{"formula": "TiVMo2O6", "sg": "No. 146", "xc": "r2SCAN+U", "density-of-states mass of conduction electrons [mₑ]": 12, "conduction-band effective DOS at 300 K [cm⁻³]": 1.1e+21, "energy difference from the first conduction band to the next with the same spin [eV]": 0.04, "separation between the spin-up and spin-down conduction band minima [eV]": 0.21, "effective mass (holes) [mₑ]": 5.1, "density of states effective mass of holes [mₑ]": 3.7}
{"formula": "Sr2YCu2NiO7", "sg": "No. 46", "xc": "r2SCAN+U", "electric field gradient Vzz at Cu [×10²¹ V/m²]": -9.76, "asymmetry parameter η of the Cu EFG tensor": 0.03, "Cu NQCC (absolute value) [MHz]": 51.9, "highest-frequency Cu NQR line [MHz]": 26.0, "electric field gradient Vzz at Ni [×10²¹ V/m²]": 7.85, "asymmetry parameter η of the Ni EFG tensor": 0.04}
{"formula": "RbAg3GeS4", "sg": "No. 11", "xc": "r2SCAN+rVV10 shifted to the HSE06 gap", "refractive index (589 nm, 4° from c)": 2.40, "b-axis refractive index at 589 nm": 2.45, "refractive index (589 nm, nearly ⊥ bc plane)": 2.53}
{"formula": "La3Mo2N6", "sg": "No. 139", "xc": "DFT-r2SCAN", "L* value": 55, "CIE a*": 0.00, "CIELAB yellow-blue coordinate b*": -17, "colour coordinate C* (CIELAB)": 17}
{"formula": "SrNiC2", "sg": "Amm2", "xc": "DFT-r2SCAN", "electric field gradient Vzz at Sr [×10²¹ V/m²]": -7.02, "asymmetry parameter η of the Sr EFG tensor": 0.17, "Sr NQCC (absolute value) [MHz]": 51.7, "highest-frequency Sr NQR line [MHz]": 8.60, "electric field gradient Vzz at Ni [×10²¹ V/m²]": 12.0, "asymmetry parameter η of the Ni EFG tensor": 0.10}
{"formula": "C14H10N6O4Zn", "sg": "Cc", "xc": "r2SCAN+rVV10", "occupation n_2p per N atom": 3.3, "N 2p-band center vs. VBM (occupied states) [eV]": -4.91, "occupation n_1s per H atom": 0.7, "H 1s-band center vs. VBM (occupied states) [eV]": -5.87}
{"formula": "MnCuZn2", "sg": "No. 225", "xc": "DFT-r2SCAN", "Im ε_inter at ħω = 0.5 eV": 11, "Im ε_inter at ħω = 0.75 eV": 9.3, "Im ε_inter at ħω = 1 eV": 7.4, "Im ε_inter at ħω = 1.25 eV": 8.1, "Im ε_inter at ħω = 1.5 eV": 18, "Im ε_inter at ħω = 2 eV": 6.4}
{"formula": "Sc3Ni2Ge4", "sg": "No. 12", "xc": "DFT-r2SCAN", "partial DOS of Sc 3d states at EF per eV and Sc atom": 0.50, "partial DOS of Ni 3d states at EF per eV and Ni atom": 0.46, "partial DOS of Ge 4s states at EF per eV and Ge atom": 0.015, "partial DOS of Ge 4p states at EF per eV and Ge atom": 0.18}